Computed values

Sc₂YO₄ [Cmcm], N_O (next to 2 Sc and 2 Y), 1 out of 24 by SOGGA (remark: doubtful: it includes the strain energy of another functional's geometry) → energy of substitution 2.34 eV
SnSrK₂Cl₆ [R3], Na_K (site 2 of 2), 1 out of 6 by AM05 (remark: doubtful: it includes the strain energy of another functional's geometry) → energy of substitution 0.57 eV
Pd2TlSe3 [P-3m1], Cd substituting for Tl, 1 in 6 by MACE-MPA-0+D3(BJ) (machine-learned potential) → energy of substitution 0.08 eV
Heusler GaMnCo₂ [Fm3̄m], Ir_Ga, 1 out of 8 by MACE-MPA-0 (machine-learned potential) → energy of substitution 1.66 eV